HSE06 hybrid DFT predicts that the (010) surface of monoclinic KHO (P2_1/c) (5.9 Å slab) has an electron affinity of 0.71 eV. DFT (PBEsol) predicts that the (11-20) surface of CsTlO2 (R-3m) (3.5 Å film) has an electron affinity of 2.60 eV. DFT (PBEsol) gives the (010) surface of monoclinic InAgSTe (Cc) (8.6 Å slab) an electron affinity of 4.35 eV. rev-vdW-DF2 gives the (001) surface of monoclinic AgAs2 (P2_1/c) (11.6 Å slab) an electron affinity of 4.67 eV. HSE12s gives the (010) surface of monoclinic Zn2MgTe3 (Cc) (13.2 Å slab) an electron affinity of 3.08 eV. HSE06+D3 predicts that a free-standing 2D crystal of orthorhombic AuAsTe (Pca2_1) (1-layer slab) has an electron affinity of 3.97 eV. HSE12s gives the (100) surface of orthorhombic Ti2PbO5 (Pmmn) (5.6 Å slab) an electron affinity of 1.96 eV. HSE06 hybrid DFT predicts that a free-standing 2D crystal of rhombohedral Ge6SnSe8 (R-3) (N = 2 layers) has an electron affinity of 4.56 eV. HSE06 hybrid DFT gives the (11-20) surface of rhombohedral WRaF6 (R-3m) (11.4 Å slab) (remark: doubtful: the result may owe much to the strain of another method's geometry) an electron affinity of 4.15 eV. WC gives the (10-10) surface of trigonal Na2KCsTe2 (P-3m1) (13.9 Å slab) an electron affinity of 2.22 eV. r2SCAN meta-GGA predicts that a slab cut parallel to the (001) plane of BiF2Cl (≈14-Å-thick layer, indices in the ordered crystal's lattice basis) has an electron affinity of 4.40 eV. HSE12s gives a free-standing 2D crystal of ZnSnSSe (remark: doubtful) an electron affinity of 3.71 eV. optPBE-vdW predicts that the (010) surface of monoclinic Zn4CdS2Te3 (Cm) (6.2 Å slab) has an electron affinity of 3.90 eV. HISS+SOC predicts that a sheet of HfP2O6F2 (P-3m1) (3 layers) has an electron affinity of 2.15 eV. HSE12 gives a free-standing 2D crystal of rhombohedral magnesium telluride (MgTe) (R-3m) (N = 2 layers) an electron affinity of 2.85 eV. DFT (PBEsol) gives the (010) surface of Si2GeSn (Fmm2) (14.5 Å film, hydrogen-capped) an electron affinity of 3.96 eV.